Calculated properties

triclinic MgCd2ZnSe4 (space group P1) by PET-OMAD-S+D3(BJ) (machine-learned potential) => lowest q = 0 optical phonon frequency ν_opt (minus sign if imaginary) 32.94 cm-1
trigonal CGe14Si (space group P3m1) by PET-OMat-S (machine-learned potential) => lowest q = 0 optical phonon frequency ν_opt (minus sign if imaginary) 31.91 cm-1
cubic CsTlNaYCl6 (space group F-43m) by DFT (LDA) => lowest q = 0 optical phonon frequency ν_opt (minus sign if imaginary) -63.95 cm-1
rhombohedral Be2Hg3SSe4 (space group R3m) by MACE-MPA-0 (machine-learned potential) => lowest q = 0 optical phonon frequency ν_opt (minus sign if imaginary) 14.68 cm-1
monoclinic C2H7ClN4O5 (space group P21/c) by rVV10 => lowest q = 0 optical phonon frequency ν_opt (minus sign if imaginary) 53.47 cm-1
Cr3Mo5 (space group Im-3m) by SevenNet-l3i5 (machine-learned potential) => lowest q = 0 optical phonon frequency ν_opt (minus sign if imaginary) 60.34 cm-1
cubic ZrCu4Cd (space group F-43m) by DFT (PBEsol) => lowest q = 0 optical phonon frequency ν_opt (minus sign if imaginary) 113.4 cm-1
monoclinic CdGeBr4 (space group C2/m) by rev-vdW-DF2 => lowest q = 0 optical phonon frequency ν_opt (minus sign if imaginary) 43.53 cm-1